Calculations on a V(Zr) center in monoclinic O2Zr (space group P2_1/c, monoclinic) (N↑ − N↓ equivalent to 0 μB at q = 0 and 1 μB at q = -1) with r2SCAN meta-GGA (remark: a lower electronic state was found; one vibration describes it poorly; from an extrapolated curve; such values missed their lab check) yield a HR factor, q = -1, starting at the q = 0 geometry of 120.
Calculations on a Sb(Si) center in α-quartz O2Si (space group P3_221, trigonal) (N↑ − N↓ equivalent to 0 μB at q = +1 and 1 μB at q = 0) with DD-r2SCAN (remark: one vibration describes it poorly; such values missed their lab check) yield a HR factor, q = +1, starting at the q = 0 geometry of 89, a 1D effective phonon energy ħΩ, charge +1, +1/0 CCD of 23 meV, a HR factor, q = 0, starting at the q = +1 geometry of 61, a 1D effective phonon energy ħΩ, charge 0, +1/0 CCD of 29 meV and an emission bandwidth at 0 K for hole capture by a center of charge 0 of 0.66 eV.
Calculations on a Se(O) center in monoclinic HfO2 (O site in a shell of 4 Hf, mean radius 2.20 Å, charge states +6 and +5 with net moments of 0 μB and 1 μB respectively, the +6 state being metastable) with HISS (remark: it has rearranged away from the named sites; one charge is never the lowest (negative U); an unsure charge correction; one vibration describes it poorly; such values missed their lab check) yield a HR factor, q = +6, starting at the q = +5 geometry of 88, a 1D effective phonon energy ħΩ, charge +6, +6/+5 CCD of 24 meV, a HR factor, q = +5, starting at the q = +6 geometry of 160 and a 1D effective phonon energy ħΩ, charge +5, +6/+5 CCD of 19 meV.
Calculations on N on O's site next to a vacancy of O in InGaZnO4 (space group P2/m) (with its cations ordered, on the O site with 2 Ga + 2 Zn neighbours at a mean 2.03 Å and the O site with 3 In + 1 Zn neighbours at a mean 2.12 Å, net spin 0 μB at charge +3 and 1 μB at charge +2) with HISS (remark: one charge is never the lowest (negative U); a lower electronic state was found; the pair isn't bound at some charges; one vibration describes it poorly; such values missed their lab check) yield a HR factor, q = +3, starting at the q = +2 geometry of 83, a 1D effective phonon energy ħΩ, charge +3, +3/+2 CCD of 28 meV and a 1D effective phonon energy ħΩ, charge +2, +3/+2 CCD of 39 meV.
Calculations on a N(Si) center in β-N4Si3 (μ_tot(q = -3) = 0 μB, μ_tot(q = -4) = 1 μB, q = -3 in a metastable atomic configuration) with r2SCAN meta-GGA (remark: a lower electronic state was found; one charge is never the lowest (negative U); the same atoms are lower as another defect; an unsure charge correction; one vibration describes it poorly; from an extrapolated curve; such values missed their lab check) yield a HR factor, q = -4, starting at the q = -3 geometry of 60.